DFT results

compound	symmetry	case	method	remark	γ_surf [J/m²]
HgSbTeI	Cm	(010) surface, 4.2 Å film	HSE06	-	0.1
IrNiGe2	Pmc21	(110) surface, 9.1 Å film	PBEsol	-	1.6
BaMg2Ag4Zn	R-3m	(11-20) surface, 6.9 Å film	r2SCAN	-	0.7
tetragonal Co2WSi2 (cobalt tungsten silicide)	I4/mmm, no. 139	(100) facet, 3.5 Å film	HSE12s	doubtful: it includes the strain energy of another functional's geometry	0.9
tetragonal Sr-Sc-In compound SrSc2In3	P4/mmm, no. 123	(101) facet, 6.9 Å film	MACE-MPA-0 (machine-learned potential)	-	0.9
orthorhombic IrAlO4 (iridium aluminum oxide)	Cmmm, no. 65	(100) facet, 9.3 Å film	r2SCAN	-	2.6
tetragonal Pt-Cu compound PtCu3	I4/mmm, no. 139	(100) facet, 3.7 Å film	r2SCAN+SOC	-	1.9
NbPtSi	Pnma	(010) surface, 7.6 Å film	r2SCAN+SOC	doubtful: it includes the strain energy of another functional's geometry	2.4
monoclinic Fr2Zn2Te3 (francium zinc telluride)	C2/m, no. 12	(010) facet, 6.7 Å film	r2SCAN	doubtful: the cell's symmetry or starting geometry may have kept it from a lower structure	0.2
TiPd2In	Fm-3m	(110) surface, 11.2 Å film	r2SCAN	-	1.4
tetragonal Pt-Au compound PtAu4	I4/m, no. 87	(101) facet, 6.9 Å film	BEEF-vdW	doubtful: it includes the strain energy of another functional's geometry	1.0
rhombohedral Ta-W compound Ta3W	R-3m, no. 166	(0001) facet, 5.6 Å film	r2SCAN+SOC	doubtful: it includes the strain energy of another functional's geometry	3.2
orthorhombic Cs2PbBrI3	Immm, no. 71	(010) facet, 9.3 Å film	r2SCAN	-	0.1
monoclinic In-Sn-Bi compound InSn3Bi	P21/m, no. 11	(001) facet, 8.7 Å film	r2SCAN	doubtful: it includes the strain energy of another functional's geometry	0.3
Hg3ZrSe2Br6	P21/c	(001) surface, 6.8 Å film	r2SCAN	-	0.2
monoclinic Fe-Pd-Au compound Fe2Pd8Au	C2/m, no. 12	(110) facet, 11.2 Å film	r2SCAN	-	1.8
monoclinic SrYAgSe3 (strontium yttrium silver selenide)	P21/m, no. 11	(100) facet, 8.0 Å film	PBEsol	-	0.8
orthorhombic Cs2AgNbS4 (cesium silver niobium sulfide)	Fddd, no. 70	(010) facet, 14.1 Å film	LDA	doubtful: it includes the strain energy of another functional's geometry	0.2
orthorhombic La-Ni-Au compound LaNiAu2	Cmcm, no. 63	(001) facet, 15.0 Å film	r2SCAN+rVV10	-	1.5
tetragonal Sr-Sc-Zn compound SrSc4Zn5	P4/mmm, no. 123	(110) facet, 7.2 Å film	HSE06	doubtful: it includes the strain energy of another functional's geometry	1.1
orthorhombic Si2CSn	Fmm2, no. 42	(100) facet, 16.5 Å film	r2SCAN	-	1.0
TiVO4	P21/m	(010) surface, 3.7 Å film	HISS	doubtful: it includes the strain energy of another functional's geometry	0.5
Ir2Zn2B	P4/mbm	(100) surface, 5.7 Å film	PET-OMat-S (machine-learned potential)	-	2.0
monoclinic RbNaMgO2 (rubidium sodium magnesium oxide)	C2/c, no. 15	(001) facet, 6.9 Å film	PBEsol	-	0.7
orthorhombic HfCoGe (hafnium cobalt germanide)	Pnma, no. 62	(001) facet, 14.2 Å film	HSE06	doubtful: it includes the strain energy of another functional's geometry	2.7
monoclinic Fe-Pt-Ga compound FePt3Ga	C2/c, no. 15	(100) facet, 8.7 Å film	PET-OMat-S (machine-learned potential)	-	1.3
tetragonal Sr-Rh-Ni-Ga compound SrRhNiGa2	I-4m2, no. 119	(100) facet, 6.2 Å film	PET-OMat-S (machine-learned potential)	-	1.0
hexagonal Sr3NBi	P63/mmc, no. 194	(11-20) facet, 14.5 Å film	PBEsol+D3(BJ)	doubtful: it includes the strain energy of another functional's geometry	1.0
rhombohedral In-Ga-Sn compound In8GaSn6	R-3, no. 148	(0001) facet, 12.7 Å film	LDA	doubtful: it includes the strain energy of another functional's geometry	0.5
hexagonal Sc3O (scandium oxide)	P6322, no. 182	(11-20) facet, 11.1 Å film	r2SCAN	-	1.5
Cs2BaI4	C2/m	(010) surface, 5.1 Å film	PBEsol	-	0.1
tetragonal Mn-Co-Ni compound Mn4Co3Ni	I4/mmm, no. 139	(100) facet, 10.0 Å film	PBEsol	-	2.6